Formula, Case, Theory, Remark, Shortest O-Hf bond length between adsorbate and surface [angstrom], Maximum change in Ru–O bond length upon adsorption [angstrom]
RuO4 adsorbed on fluorinated monoclinic HfO2(001) with 7.6 bridging F per nm², "intact molecule, surface coverage 0.95 nm^-2", r²SCAN+rVV10, "one of several forms of this termination; the surface is metastable, as it has a lower form", 2.30, 0.029